{"compound": "Nb₄SiC₂P", "space_group": "P-6m2, #187", "system": "arsenic dopant on a silicon site (AsSi), site fraction 1/4", "method": "HLE17", "electronic DOS in a window of about ±0.4 eV centered on the Fermi energy [states/eV per atom]": 0.352}
{"compound": "Ag₆ZnGa", "space_group": "P4/mmm, #123", "method": "SOGGA", "electronic DOS in a window of about ±0.4 eV centered on the Fermi energy [states/eV per atom]": 0.295}
{"compound": "PdPtSn", "space_group": "P-62m, #189", "system": "zinc dopant on a tin site (ZnSn) (next to 6 Pd and 3 Pt), site fraction 1/9", "method": "r²SCAN+SOC", "electronic DOS in a window of about ±0.4 eV centered on the Fermi energy [states/eV per atom]": 0.333}
{"compound": "Pt₂B", "space_group": "P6₃/mmc, #194", "method": "HSE06", "electronic DOS in a window of about ±0.4 eV centered on the Fermi energy [states/eV per atom]": 0.417}
{"compound": "Au₄AgIn", "space_group": "C2/m, #12", "method": "rSCAN", "electronic DOS in a window of about ±0.4 eV centered on the Fermi energy [states/eV per atom]": 0.282}
{"compound": "YAuAgAl", "space_group": "F-43m, #216", "method": "r2SCAN", "electronic DOS in a window of about ±0.4 eV centered on the Fermi energy [states/eV per atom]": 0.355}
{"compound": "Mg₂HfPd₉", "space_group": "P4/mmm, #123", "method": "PBEsol", "electronic DOS in a window of about ±0.4 eV centered on the Fermi energy [states/eV per atom]": 0.789}
{"compound": "La₂ScPt₄Al₃", "space_group": "P-4m2, #115", "method": "HSE06", "electronic DOS in a window of about ±0.4 eV centered on the Fermi energy [states/eV per atom]": 0.551}
{"compound": "SnSi3C2Ge2", "space_group": "Pm", "system": "neutral Si vacancy (site 5 of 6), 32-atom cell", "method": "r2SCAN", "electronic DOS in a window of about ±0.4 eV centered on the Fermi energy [states/eV per atom]": 0.190}
{"compound": "BaIr₄In₆", "space_group": "I-42m, #121", "method": "optB88-vdW", "electronic DOS in a window of about ±0.4 eV centered on the Fermi energy [states/eV per atom]": 0.648}
{"compound": "Hf2Ta2C3N", "space_group": "Pmmm", "system": "neutral Ta-on-Hf antisite (next to 4 C and 2 N), 32-atom cell", "method": "HISS", "electronic DOS in a window of about ±0.4 eV centered on the Fermi energy [states/eV per atom]": 0.206}
{"compound": "ZnC", "space_group": "P63/mmc", "system": "Ga substituting for Zn, 25% Ga", "method": "vdW-DF-cx", "electronic DOS in a window of about ±0.4 eV centered on the Fermi energy [states/eV per atom]": 0.159}
{"compound": "BaRuRhP2", "space_group": "I-4m2", "method": "r²SCAN+SOC", "electronic DOS in a window of about ±0.4 eV centered on the Fermi energy [states/eV per atom]": 0.360}
{"compound": "FePd₂Au", "space_group": "P4/mmm, #123", "system": "aluminum dopant on an iron site (AlFe), site fraction 1/8", "method": "r2SCAN", "electronic DOS in a window of about ±0.4 eV centered on the Fermi energy [states/eV per atom]": 0.561, "spin polarization near the Fermi level [%]": -53.34, "net spin magnetisation per cell [Bohr magnetons]": 26.46, "maximum local spin moment [Bohr magnetons]": 3.336}
{"compound": "Sc₂SnSe", "space_group": "R-3m, #166", "method": "r²SCAN-L", "electronic DOS in a window of about ±0.4 eV centered on the Fermi energy [states/eV per atom]": 0.674}
{"compound": "nickel monosilicide", "space_group": "Pmmn, #59", "system": "bismuth dopant on a silicon site (BiSi), site fraction 1/16", "method": "BLYP", "electronic DOS in a window of about ±0.4 eV centered on the Fermi energy [states/eV per atom]": 0.356}